Simulation summary

[DFT (r2SCAN)] YFe₆Si₆ (space group P6/mmm): magnetization M = 0.93 μ_B/atom
[hybrid DFT (HSE06)] (010) NdY₃S₆ surface (space group P2₁/m), slab thickness = 5.9 Å: magnetization M = 0.30 μ_B/atom